r2SCAN+rVV10 gives Ta4Pd3Te16 (C2/m) an average volume of palladium atoms by Bader partitioning of 18.0 Å³, an average volume of tantalum atoms by Bader partitioning of 15.0 Å³ and an average volume of tellurium atoms by Bader partitioning of 32.0 Å³.
r2SCAN gives tetragonal ScNbAl2 (P4/mmm) an average volume of scandium atoms by Bader partitioning of 11.1 Å³, an average volume of niobium atoms by Bader partitioning of 21.4 Å³ and an average volume of aluminum atoms by Bader partitioning of 19.1 Å³.
r2SCAN gives tetragonal CaPd6Bi (P4/mmm) an average volume of calcium atoms by Bader partitioning of 11.3 Å³, an average volume of palladium atoms by Bader partitioning of 17.8 Å³ and an average volume of bismuth atoms by Bader partitioning of 18.4 Å³.
r2SCAN gives tetragonal La2PdZn7 (P-4m2) an average volume of lanthanum atoms by Bader partitioning of 23.0 Å³, an average volume of palladium atoms by Bader partitioning of 21.7 Å³ and an average volume of zinc atoms by Bader partitioning of 17.9 Å³.